First-principles data

C on O's site next to Ti on Hf's site in monoclinic HfO2 (P21/c) (charge -1, spin 1/2, on the O site with 4 Hf at a mean 2.20 Å, about C1 symmetry, nucleus: O with 1 Ti at 2.02 Å and 2 Hf at 2.04 to 2.10 Å, 2.73 Å from the atom with the most spin) was studied in PBEsol on HSE06 geometries (remark: this charge is never the stable one), where its ¹⁷O isotropic hyperfine coupling constant equals -5.68 MHz, its uniaxial hyperfine constant b of the oxygen-17 nucleus (A∥ = a + 2b) equals -2.62 MHz, its ¹⁷O quadrupole coupling constant equals -1.13 MHz and its atomic spin population (Voronoi partitioning) equals 0.016 electrons.